vdW-DF-cx gives Sn₃TiSe₈ [R3̄m] a D(E) averaged from about 0.4 eV below to about 0.4 eV above EF of 0.466 states/eV per atom. DFT-PBEsol predicts that Fe2Mo [P63/mmc] (remark: doubtful) has a D(E) averaged from about 0.4 eV below to about 0.4 eV above EF of 1.207 states/eV per atom, a spin polarisation of the electronic states near the Fermi level of 10.07 % and a maximum local spin moment of 1.151 μB. DFT-PBE predicts that Ta₃WSe₂Te₆ [P3m1] (remark: doubtful) has a D(E) averaged from about 0.4 eV below to about 0.4 eV above EF of 0.610 states/eV per atom. rev-vdW-DF2 gives ReNbS₂Te₂ [Pmn2₁] ((001) in-plane biaxial strain of -1.2%) a D(E) averaged from about 0.4 eV below to about 0.4 eV above EF of 0.368 states/eV per atom, a strain energy per atom of 3.755 meV/atom and a mean in-plane stress σ∥ (positive = tensile) of -2.253 GPa. LAK predicts that Si [R3̄m] (at a pressure of 10 GPa) has a D(E) averaged from about 0.4 eV below to about 0.4 eV above EF of 0.378 states/eV per atom and an enthalpy relative to the Pm3̄m phase of 13.67 meV/atom. rev-vdW-DF2 predicts that Sn₄SeTe₇ [P3m1] has a D(E) averaged from about 0.4 eV below to about 0.4 eV above EF of 0.555 states/eV per atom. LAK gives Ti₄S₃Se₃Te₂ [Pm] (remark: doubtful) a D(E) averaged from about 0.4 eV below to about 0.4 eV above EF of 0.461 states/eV per atom. DFT-PBE gives NiPd [Pmmn] (ferromagnetic order) a D(E) averaged from about 0.4 eV below to about 0.4 eV above EF of 1.510 states/eV per atom, a spin polarisation of the electronic states near the Fermi level of -63.24 % and a maximum local spin moment of 0.821 μB. DFT-PBE gives NbTaN₂ [Cm] ((010) in-plane biaxial strain of -2%) a D(E) averaged from about 0.4 eV below to about 0.4 eV above EF of 0.515 states/eV per atom. optB88-vdW gives Zr6CN5 [C2/m] a D(E) averaged from about 0.4 eV below to about 0.4 eV above EF of 0.283 states/eV per atom. DFT-r2SCAN gives TaZrC₂ [P3̄m1] a D(E) averaged from about 0.4 eV below to about 0.4 eV above EF of 0.243 states/eV per atom. DFT-PBE gives Ti₅HfC₃N₃ [Pm] a D(E) averaged from about 0.4 eV below to about 0.4 eV above EF of 0.320 states/eV per atom. DFT-PBE predicts that NiMo₂VSi₂ [Pmma] has a D(E) averaged from about 0.4 eV below to about 0.4 eV above EF of 0.817 states/eV per atom. LDA+U gives FeCdO₂ [Pmmm] a D(E) averaged from about 0.4 eV below to about 0.4 eV above EF of 0.054 states/eV per atom and a maximum local spin moment of 3.598 μB. PW91 gives MoTi₂ZrSi₈ [C222] (-1.2% [001] uniaxial strain) a D(E) averaged from about 0.4 eV below to about 0.4 eV above EF of 0.350 states/eV per atom. DFT-PBE gives ScMnCo [Amm2] (-2% biaxial strain in the (100) plane) a D(E) averaged from about 0.4 eV below to about 0.4 eV above EF of 1.047 states/eV per atom, a spin polarisation of the electronic states near the Fermi level of 0.28 %, a maximum local spin moment of 2.071 μB, a strain energy per atom of 9.465 meV/atom and a mean in-plane stress σ∥ (positive = tensile) of -5.602 GPa. DFT (LDA) gives Ag₄Rh [I4/m] a D(E) averaged from about 0.4 eV below to about 0.4 eV above EF of 0.556 states/eV per atom. DFT (LDA) predicts that CrWTaC [P3m1] has a D(E) averaged from about 0.4 eV below to about 0.4 eV above EF of 0.804 states/eV per atom and an energy difference ΔE with respect to the P3̄m1 arrangement having 0% dissimilar-atom pairs of -8.794 meV/atom. MS2 gives Sn₂SiGe₃ [Cm] (+0.5% [010] uniaxial strain) a D(E) averaged from about 0.4 eV below to about 0.4 eV above EF of 0.085 states/eV per atom. rev-vdW-DF2 predicts that N2PCl [P3m1] has a D(E) averaged from about 0.4 eV below to about 0.4 eV above EF of 0.388 states/eV per atom. rev-vdW-DF2 gives Ca₃P₂As₄Cl₄ [P3m1] (remark: doubtful) a D(E) averaged from about 0.4 eV below to about 0.4 eV above EF of 0.415 states/eV per atom. DFT-PBEsol gives In₄La₃Ge [I4/mcm] ((110) plane strained biaxially by +1.5%, remaining dimensions unchanged) a D(E) averaged from about 0.4 eV below to about 0.4 eV above EF of 0.640 states/eV per atom, a strain energy per atom of 4.554 meV/atom and a mean in-plane stress σ∥ (positive = tensile) of 1.794 GPa. DFT-PBEsol gives Ru₃Sr₂BaO₉ [P4/mmm] ((100) in-plane biaxial strain of -1.6%) a D(E) averaged from about 0.4 eV below to about 0.4 eV above EF of 0.775 states/eV per atom, a strain energy per atom of 7.721 meV/atom and a mean in-plane stress σ∥ (positive = tensile) of -1.319 GPa. DFT-PBE gives NiPdGe2Co4O8 [C2/m] a D(E) averaged from about 0.4 eV below to about 0.4 eV above EF of 0.287 states/eV per atom and a spin polarisation of the electronic states near the Fermi level of -2.47 %.